| Compound | System | Theory | Remark | HOMO energy relative to the polar Pca2_1 film, anion-aligned [eV] | Lowest unoccupied level relative to that of the polar Pca21 film, aligned at the anions [eV] |
|---|---|---|---|---|---|
| tetragonal (P42/nmc) HfO2 with N on 3.12% of the anion sites and compensating vacancies on 1.56% of the O sites | clamped to the polar phase's (001) plane at -2% biaxial strain, in its own lowest orientation, Hf32O61N2 cell | HSE06 on r2SCAN+rVV10 geometries | not checked against measurements; the tetragonal cell is distorted, and is tetragonal only on average | 0.34 | 0.65 |
| polar orthorhombic (Pca21) ZrO2 with Sn on 6.25% of the cation sites | clamped to the polar phase's (111) plane at 0% biaxial strain, in its own lowest orientation, one quasi-random Zr30Sn2O64 cell | HSE06 on r2SCAN+rVV10 geometries | not checked against measurements | 0.00 | 0.00 |